{"compound": "SnNbF7", "space_group": "P21/m", "method": "r2SCAN+rVV10 shifted to the HSE06 gap", "n (λ = 589 nm, E at 24° to c)": 1.82, "RI at 589 nm (vibration direction 20° from a)": 1.83, "RI at 589 nm (along b)": 1.84}
{"compound": "KNdS2", "space_group": "R-3m", "method": "r2SCAN+rVV10 shifted to the HSE06 gap", "ordinary refractive index at 589 nm": 2.32, "refractive index at 589 nm for light polarized along c": 2.18}
{"compound": "PaO2Cl", "space_group": "Cmcm", "method": "r2SCAN+rVV10 shifted to the HSE06 gap", "refractive index at 589 nm for light polarized along a": 2.06, "RI at 589 nm (along b)": 2.01, "refractive index at 589 nm for light polarized along c": 2.13}
{"compound": "C14H13CoNO7", "space_group": "P-1", "method": "r2SCAN+rVV10 shifted to the HSE06 gap", "RI at 589 nm (vibration direction 35° from a)": 1.66, "n (λ = 589 nm, E at 42° to c)": 1.79, "refractive index at 589 nm for light polarized at 50° to b": 1.88}
{"compound": "BaPb2O2S", "space_group": "P21/m", "method": "r2SCAN+rVV10 shifted to the HSE06 gap", "RI at 589 nm (along b)": 2.47, "refractive index at 589 nm nearly normal to the ab plane": 2.57, "RI at 589 nm (vibration direction 4° from a)": 2.64}
{"compound": "LiCaPO4", "space_group": "P31c", "method": "r2SCAN shifted to the HSE06 gap", "ordinary refractive index at 589 nm": 1.64, "refractive index at 589 nm for light polarized along c": 1.63}
{"compound": "K2TaH7", "space_group": "C2/c", "method": "r2SCAN shifted to the HSE06 gap", "n(589 nm) nearly ⊥ bc": 1.91, "RI at 589 nm (along b)": 1.92, "n (λ = 589 nm, E at 4° to c)": 2.19}
{"compound": "Cs3Mn3V4O16", "space_group": "P-1", "method": "r2SCAN+U shifted to the HSE06 gap", "refractive index at 589 nm for light polarized at 13° to b": 1.90, "n (λ = 589 nm, E at 40° to c)": 2.03, "RI at 589 nm (vibration direction 38° from a)": 2.05}
{"compound": "Zr3SBr7", "space_group": "P3m1", "method": "r2SCAN+rVV10 shifted to the HSE06 gap", "ordinary refractive index at 589 nm": 2.57, "refractive index at 589 nm for light polarized along c": 2.30}
{"compound": "SrTa2O6", "space_group": "C2/m", "method": "r2SCAN shifted to the HSE06 gap", "RI at 589 nm (along b)": 1.88, "n (λ = 589 nm, E at 12° to c)": 1.90, "RI at 589 nm (vibration direction 37° from a)": 2.02}
{"compound": "P4O6S", "space_group": "P21/c", "method": "r2SCAN+rVV10 shifted to the HSE06 gap", "RI at 589 nm (along b)": 1.81, "refractive index at 589 nm nearly normal to the ab plane": 1.82, "RI at 589 nm (vibration direction 6° from a)": 1.97}
{"compound": "KHgPS4", "space_group": "P21/m", "method": "r2SCAN+rVV10 shifted to the HSE06 gap", "n (λ = 589 nm, E at 39° to c)": 2.28, "RI at 589 nm (along b)": 2.38, "RI at 589 nm (vibration direction 24° from a)": 2.53}